Calculated properties

Q: What does r²SCAN-D4/SMD//B3LYP-D4 with no outer waters give for the aqueous equilibrium [In(C2O4)2(H2O)2]⁻ + C2O4²⁻ ⇌ [In(C2O4)3]³⁻ + 2 H2O (ligand, in any protonation state: oxalate) (remark: the same calculation in ωB97M-V/SMD missed its lab check; the method's mean absolute error on like measurements is 8.8 log units)?
A: The log K for binding at 25 °C is 13.0.

Task: estimate the harmonic transition-state theory on optB88-vdW//rev-vdW-DF2 result for the reaction CHCHCHCHC* + O* → CHCHCCHC* + OH* on Co(0001) (remark: the same calculation in rev-vdW-DF2 missed its lab check on barriers).
Answer: log₁₀(k1/s⁻¹), forward step, per site with θ = 1 for each adsorbed reactant, T = 200 °C -0.8, log₁₀(k1/s⁻¹), forward step, per site with θ = 1 for each adsorbed reactant, T = 300 °C 1.6, log₁₀(k1/s⁻¹), forward step, per site with θ = 1 for each adsorbed reactant, T = 400 °C 3.4 and log10 of the reverse rate constant in s⁻¹ at 300 °C, per site at unit coverages 4.9

Task: estimate the r²SCAN+rVV10 result for the etch step (*O)3Si(OH) + HF(g) + H2O(g) → (*O)3SiF + H2O(g) + H2O(g) (HF replacing OH, with H2O as the proton's relay) on amorphous SiO₂ terminated with free OH groups at 1.4 per nm² (at the Si that starts bonded to O at 1.62, O at 1.64, O at 1.64 and O at 1.66 Å, whose 1.62 Å bond breaks, 1.45 nm² cell) (remark: this method missed its lab check on barriers; one patch of a glass that a learned potential made; one site of one small amorphous model; other bonds change too; the surface is metastable, as it has a lower form).
Answer: relative TS energy (separated reactants = 0) -0.54 eV, activation energy of the reverse reaction starting from the adsorbed products 0.76 eV and overall barrier height (greatest energy of any state above any preceding one, desorption steps included) 0.88 eV

Q: What does r²SCAN+rVV10//rev-vdW-DF2 give for the reaction O₂* → 2 O* on Si-terminated TaSi₂(101̄2) (remark: the same calculation in rev-vdW-DF2 missed its lab check; it probably has a faster way to split; no saddle, as the path falls straight to the products; a reactant or product has no intact minimum)?
A: The barrier along the proposed path, relative to the gas-phase reactant is -2.70 eV.

Q: What does ωB97M-V with measured sublimation enthalpies give for the reaction RuCl2(CO)3(g) + 1/2 N2H4(g) → Ru(s) + 3 CO(g) + 1/2 N2(g) + 2 HCl(g) (remark: this method missed its lab check)?
A: The change in enthalpy on reaction, ΔH, at 298 K is 0.21 eV.

Q: What does rev-vdW-DF2 give for RhCl₂ on O-precovered Rh(111) (9.9 O/nm²) (1.01 nm² cell) (remark: the layer rearranges into a higher form than its reference, and a lower one may exist; the search may have missed a lower arrangement of the layer)?
A: The minimum Rh-Rh bond length between adsorbate and surface is 2.42 angstrom, the shortest interfacial Cl–Rh bond, adsorbate Cl to surface Rh is 2.40 angstrom and the maximum Rh–Cl bond distance in the adsorbate is 2.36 angstrom.

Task: estimate the HSE06 ΔSCF result for a Si atom (bonded to 4 O at 1.59 to 1.62 Å; 1.7 Å into the amorphous SiO2 from the Si/SiO2 interface at the channel's upper face) in a stack of La-doped HfO₂/SiO₂ dielectric stack on the (001) surface of silicon (remark: atoms' shifts narrowly missed their lab check; one small model of the interface; the frozen core made Si's shifts 12% too large in test molecules; includes this model's interface dipole).
Answer: EB − ⟨EB⟩ for Si 2p (average taken inside the Si layer) 3.70 eV

Q: What does DD-PBE0 on HSE06 geometries give for Cu on the Si site (Cu_Si) in sinoite (disilicon dinitride oxide) (charge 0, spin 3/2, about C1 symmetry, nucleus: N with 2 Si at 1.68 to 1.69 Å and 1 Cu at 1.87 Å, 1.87 Å from the atom with the most spin)?
A: The isotropic ¹⁴N hfcc is 7.63 MHz, the nitrogen-14 anisotropic hyperfine parameter (A∥ − a)/2 is 4.35 MHz, the ¹⁴N NQCC is -2.16 MHz and the integrated spin magnetization in the atom's Voronoi volume is 0.259 electrons.

Task: estimate the r²SCAN on r²SCAN+rVV10 geometries result for the reaction Si-H + NH3 → Si-NH2 + H2 of one molecule with one Si-H bond in a-SiCN:H (39 at.% H, Si₃₆N₂₂C₂₈H₅₄) (at the bond with the lowest transition state found) (remark: barely checked against measurements; the glass is a bond-switching model; probably about 0.2 eV too low, to judge by coupled cluster on molecules).
Answer: activation energy relative to the molecule's lowest-energy state next to the bond 1.32 eV

Task: estimate the LAK on r²SCAN geometries result for a Ga atom (with a share of the trapped electrons; neighbours O at 1.90, 1.91 and 1.92 Å; nearest metal Ga at 2.57 Å; 1.36 Å from the defect) at an O vacancy (charge 0; the missing O was bonded to 2 Ga and 1 Zn; nearest metals Ga at 1.4 Å, Ga at 1.7 Å, Zn at 2.0 Å, Zn at 3.0 Å and In at 3.2 Å) in a-In–Ga–Zn–O with cation ratio In:Ga:Zn = 2:1:2 (remark: such values missed their lab check; a learned potential made the glass).
Answer: C_Q(⁷¹Ga) 16.4 MHz and η (EFG) 0.71

Task: estimate the PBEsol ΔSCF on r²SCAN+rVV10 geometries result for a Ga atom (in C2H5Ga; bonded to C, and to 2 Ni of the surface) of reacted GaEt3 (split into C2H5Ga (on Ni) and 2 × C2H5 (on Si)) on pristine (010) facet of Pnma NiSi (smallest lattice constant b) (coverage 0.89 per nm²) (remark: its lab check passed, but had no case like this; the thin slab distorts; the surface is metastable, as it has a lower form; its calibration, in a metal, may not carry over; other products may be lower).
Answer: binding energy Eb of the gallium 2p3/2 level with respect to the Fermi energy after calibration to one experimental line 1116.61 eV

Task: estimate the ωB97M-V/SMD//B3LYP-D4 result for the aqueous cleavage of the Y-O bond of Y(OH)2(H2O)-OSi(OH)3 (a cluster model of a silicate of Y) by water (3 further explicit waters, in pure water, hydrolysis) (remark: this method missed its lab check; the change with temperature is unreliable; the metal has fewer neighbors than in many solids, so may react far more easily than its film; the metal may hold too few waters; ωB97M-V's barriers on metals are below measured ones; forms with a further bridge, which can be much lower, were left out).
Answer: activation free energy at 80 °C (largest rise from the reactants or any earlier minimum) 50.3 kJ/mol, per-bond log10 TST rate (rate in s⁻¹) in water alone at T = 80 °C 5.4, activation free energy at 160 °C (largest rise from the reactants or any earlier minimum) 53.1 kJ/mol and per-bond log10 TST rate (rate in s⁻¹) in water alone at T = 160 °C 6.6